First-principles data

With DFT (LDA), we obtain for an orthorhombic Ag2SbS3(010) slab (space group Imm2, no. 44) (slab thickness = 11.8 Å) (remark: doubtful: it includes the strain energy of another functional's geometry) a surface energy per unit area of 0.35 J/m².
Calculations on the (010) surface of CdZnSSe (space group Pm) (10.1 Å film) with MACE-MPA-0 (machine-learned potential) yield a surface energy per unit area of 0.24 J/m².
Calculations on a trigonal U2PN2(10-11) slab (space group P-3m1, no. 164) (slab thickness = 8.7 Å) with optPBE-vdW (remark: doubtful: it includes the strain energy of another functional's geometry) yield a surface energy per unit area of 1.98 J/m².
Calculations on a hexagonal ordered YTe0.5S0.5(11-20) slab (space group P6_3/mmc, no. 194) (slab thickness = 10.0 Å) with DFT (LDA) (remark: doubtful: it includes the strain energy of another functional's geometry) yield a surface energy per unit area of 1.20 J/m².
With SevenNet-0 (machine-learned potential), we obtain for the (11-20) surface of Nb4InC2P (space group P-6m2) (6.4 Å film) a surface energy per unit area of 1.96 J/m².
With DFT-PBEsol, we obtain for a tetragonal vanadium monoxide(001) slab (space group P4/nmm, no. 129) (slab thickness = 8.9 Å) a surface energy per unit area of 0.43 J/m².
Calculations on a tetragonal Ni5Pt4(100) slab (space group I4/mmm, no. 139) (slab thickness = 11.7 Å) with SevenNet-0 (machine-learned potential) yield a surface energy per unit area of 1.99 J/m².
Calculations on the (110) surface of VPt (space group P4/mmm) (17.0 Å film) with MACE-MPA-0 (machine-learned potential) yield a surface energy per unit area of 2.45 J/m².
Calculations on the (010) surface of NaLiZnSe2 (space group C2/m) (8.1 Å film) with r2SCAN+D3(BJ)-ATM yield a surface energy per unit area of 0.62 J/m².
With DFT-PBEsol, we obtain for a tetragonal AlAuS2(101) slab (space group P4_2/m, no. 84) (slab thickness = 8.3 Å) a surface energy per unit area of 0.39 J/m².
With PET-OMat-S (machine-learned potential), we obtain for the (10-11) surface of Rb2HfCl6 (space group R-3) (11.6 Å film) a surface energy per unit area of 0.04 J/m².
With hybrid DFT (HSE06), we obtain for an orthorhombic Cd3S2Se(010) slab (space group Fdd2, no. 43) (slab thickness = 6.3 Å) a surface energy per unit area of 0.38 J/m².
With r2SCAN+D4, we obtain for a tetragonal CaSr2(110) slab (space group I4/mmm, no. 139) (slab thickness = 14.5 Å) a surface energy per unit area of 0.42 J/m².
Calculations on a tetragonal Ir3V2Mg(101) slab (space group P4/mmm, no. 123) (slab thickness = 8.2 Å) with r2SCAN+SOC (remark: doubtful: it includes the strain energy of another functional's geometry) yield a surface energy per unit area of 2.50 J/m².
Calculations on a monoclinic Cr3Ca2O8(110) slab (space group C2/m, no. 12) (slab thickness = 5.1 Å) with PBEsol+SOC yield a surface energy per unit area of 0.69 J/m².
Calculations on a tetragonal WV2Si2(100) slab (space group P4/mbm, no. 127) (slab thickness = 19.3 Å) with hybrid DFT (HSE06) (remark: doubtful: it includes the strain energy of another functional's geometry) yield a surface energy per unit area of 2.60 J/m².